Calculated properties

cubic Mg2Sb (space group Fm-3m, no. 225) by revPBE+D3(BJ) → electronic DOS in a window of about ±0.2 eV centered on the Fermi energy 0.641 states/eV per atom, average vF 7.981 10⁵ m/s
Mn2IrCo (space group C2/m), +2% biaxial strain in the (001) plane by GGA-PBEsol (remark: not the ground state) → electronic DOS in a window of about ±0.2 eV centered on the Fermi energy 1.491 states/eV per atom, average vF 2.755 10⁵ m/s, spin polarization P close to the Fermi level 4.30 %, largest local magnetic moment (spin contribution) 0.819 μ_B, strain energy per atom 14.61 meV per atom, avg. in-plane stress (+ = tension) 9.511 GPa
monoclinic LaO6SbTi2 (space group Cm, no. 8), at a pressure of 4 GPa by GGA-PBE → electronic DOS in a window of about ±0.2 eV centered on the Fermi energy 0.133 states/eV per atom
hexagonal IrRu5 (space group P-6m2, no. 187) by r²SCAN (remark: doubtful: the k-mesh, or the interpolation on it, may be too coarse) → electronic DOS in a window of about ±0.2 eV centered on the Fermi energy 0.766 states/eV per atom
orthorhombic HfN5Nb2TaZr (space group Imm2, no. 44), +1.2% shear, axes [001] and [100] by vdW-DF-C09 → electronic DOS in a window of about ±0.2 eV centered on the Fermi energy 0.369 states/eV per atom
V2RuFe (space group P4/mmm), -1.6% biaxial strain in the (100) plane by GGA-PBEsol → electronic DOS in a window of about ±0.2 eV centered on the Fermi energy 1.240 states/eV per atom, spin polarization P close to the Fermi level 42.19 %, largest local magnetic moment (spin contribution) 1.204 μ_B, strain energy per atom 6.743 meV per atom, avg. in-plane stress (+ = tension) -5.317 GPa
NTi, +3% uniaxial strain parallel to [001] by revPBE → electronic DOS in a window of about ±0.2 eV centered on the Fermi energy 0.419 states/eV per atom, average vF 7.059 10⁵ m/s
tetragonal GeNiPd (space group P4/nmm, no. 129) by GGA-PBE → electronic DOS in a window of about ±0.2 eV centered on the Fermi energy 0.178 states/eV per atom
rhombohedral AlGe2V (space group R3m, no. 160), at a pressure of 20 GPa by GGA-PBEsol → electronic DOS in a window of about ±0.2 eV centered on the Fermi energy 1.288 states/eV per atom, average vF 3.026 10⁵ m/s
KVAs (space group P4/nmm) by DFT-LDA → electronic DOS in a window of about ±0.2 eV centered on the Fermi energy 0.854 states/eV per atom
LiNi2Sn (space group Fm-3m), +2% biaxial strain in the (110) plane, other dimensions held by r²SCAN → electronic DOS in a window of about ±0.2 eV centered on the Fermi energy 0.628 states/eV per atom, average vF 5.240 10⁵ m/s, strain energy per atom 8.869 meV per atom, avg. in-plane stress (+ = tension) 5.127 GPa
Rb2PbClF6 (space group Fm-3m), on the lattice of Cs2PbClF6 by r²SCAN → electronic DOS in a window of about ±0.2 eV centered on the Fermi energy 0.946 states/eV per atom
monoclinic CGeSi4Sn2 (space group Cm, no. 8), under biaxial strain of +0.75% in the (001) plane by r²SCAN → electronic DOS in a window of about ±0.2 eV centered on the Fermi energy 0.079 states/eV per atom, strain energy per atom 1.169 meV per atom, avg. in-plane stress (+ = tension) 1.242 GPa
monoclinic MoSi6W2 (space group C2/m, no. 12), under biaxial strain of -1.5% in the (001) plane by GGA-PBEsol → electronic DOS in a window of about ±0.2 eV centered on the Fermi energy 0.089 states/eV per atom
orthorhombic B4Cr3 (space group Immm, no. 71), (100)-plane biaxial strain: +4.5%, cell clamped out of plane by GGA-PBEsol → electronic DOS in a window of about ±0.2 eV centered on the Fermi energy 0.725 states/eV per atom, strain energy per atom 69.70 meV per atom, avg. in-plane stress (+ = tension) 29.68 GPa
monoclinic CNTa2W2 (space group P2/m, no. 10), -0.75% uniaxial strain parallel to [100] by r²SCAN → electronic DOS in a window of about ±0.2 eV centered on the Fermi energy 0.420 states/eV per atom, strain energy per atom 0.644 meV per atom, uniaxial tensile stress (negative in compression) -2.084 GPa
rhombohedral Au4C3 (space group R-3m, no. 166) by GGA-PBEsol → electronic DOS in a window of about ±0.2 eV centered on the Fermi energy 0.419 states/eV per atom
orthorhombic As3Ga4N (space group Cmmm, no. 65) by r²SCAN → electronic DOS in a window of about ±0.2 eV centered on the Fermi energy 0.419 states/eV per atom
trigonal Ni3PdSi2 (space group P-3m1, no. 164), at a pressure of 3 GPa by LAK → electronic DOS in a window of about ±0.2 eV centered on the Fermi energy 0.513 states/eV per atom
trigonal Co2NiPt (space group P3m1, no. 156), -0.8% uniaxial strain parallel to [1-100] by PW91 → electronic DOS in a window of about ±0.2 eV centered on the Fermi energy 0.899 states/eV per atom, average vF 3.524 10⁵ m/s, spin polarization P close to the Fermi level -62.27 %, largest local magnetic moment (spin contribution) 1.795 μ_B, strain energy per atom 0.753 meV per atom, uniaxial tensile stress (negative in compression) -2.483 GPa
orthorhombic NbSi4TaZr2 (space group Pmmm, no. 47) by GGA-PBE → electronic DOS in a window of about ±0.2 eV centered on the Fermi energy 0.484 states/eV per atom, Hill-averaged shear modulus GH 64.23 GPa, aggregate Young's modulus Y (VRH) 167.2 GPa
MoS4Ta, two-dimensional crystal, lattice parameters set to TaMoSe4 values by r2SCAN+rVV10 → electronic DOS in a window of about ±0.2 eV centered on the Fermi energy 0.346 states/eV per atom
monoclinic B8FeMn (space group P2/m, no. 10), -2% uniaxial strain parallel to [001] by GGA-PBE → electronic DOS in a window of about ±0.2 eV centered on the Fermi energy 0.167 states/eV per atom, spin polarization P close to the Fermi level -14.90 %, largest local magnetic moment (spin contribution) 0.476 μ_B, strain energy per atom 7.660 meV per atom, uniaxial tensile stress (negative in compression) -17.38 GPa
LaRu2Ge2 (space group I4/mmm), -2% biaxial strain in the (110) plane by SCAN → electronic DOS in a window of about ±0.2 eV centered on the Fermi energy 0.422 states/eV per atom
hexagonal ordered Hf0.5Ti0.5N (space group P-6m2, no. 187) by GGA-PBEsol → electronic DOS in a window of about ±0.2 eV centered on the Fermi energy 0.630 states/eV per atom, spin polarization P close to the Fermi level 13.07 %, largest local magnetic moment (spin contribution) 0.399 μ_B
hexagonal CW (space group P63mc, no. 186), (0001)-plane biaxial strain: +3.6%, cell clamped out of plane by GGA-PBE → electronic DOS in a window of about ±0.2 eV centered on the Fermi energy 0.509 states/eV per atom, strain energy per atom 64.30 meV per atom, avg. in-plane stress (+ = tension) 21.56 GPa
cubic AlCdCuSc (space group F-43m, no. 216) by DFT-LDA → electronic DOS in a window of about ±0.2 eV centered on the Fermi energy 0.358 states/eV per atom, average vF 6.438 10⁵ m/s
rhombohedral CuZn (space group R-3m, no. 166) by PBE+D3 → electronic DOS in a window of about ±0.2 eV centered on the Fermi energy 0.271 states/eV per atom, average vF 11.62 10⁵ m/s
tetragonal O4TiW (space group I-4m2, no. 119), under biaxial strain of -1.5% in the (001) plane by r2SCAN+rVV10 → electronic DOS in a window of about ±0.2 eV centered on the Fermi energy 0.263 states/eV per atom
orthorhombic CHf2Si (space group Pmmn, no. 59) by SCAN → electronic DOS in a window of about ±0.2 eV centered on the Fermi energy 0.244 states/eV per atom
HgSiN2 (space group P3m1), at 10 GPa by r²SCAN (remark: doubtful) → electronic DOS in a window of about ±0.2 eV centered on the Fermi energy 0.051 states/eV per atom
rhombohedral Au4SbSn (space group R3, no. 146), at a pressure of 8 GPa by GGA-PBEsol → electronic DOS in a window of about ±0.2 eV centered on the Fermi energy 0.336 states/eV per atom